First-principles data

- pristine (0001) facet of Co, ordered monolayer of the carboxylic acid C13H23F3O2 (R-COOH → RCOO* + ½ H2, R = 12,12,12-trifluorododecyl), 3.81 molecules per nm², 1 per cell: rev-vdW-DF2 (remark: not checked against measurements; uncertain by about 0.2 μB) m_spin(coated FM slab) − m_spin(uncoated FM slab) -0.1 μB per molecule
- pristine (111) facet of Ni, ordered monolayer of the phosphonic acid C18H39O3P (R-PO(OH)2 → RPO3H* + ½ H2, R = octadecyl), 4.81 molecules per nm², 1 per cell: BEEF-vdW on rev-vdW-DF2 geometries (remark: not checked against measurements; uncertain by about 0.2 μB) m_spin(coated FM slab) − m_spin(uncoated FM slab) 0.2 μB per molecule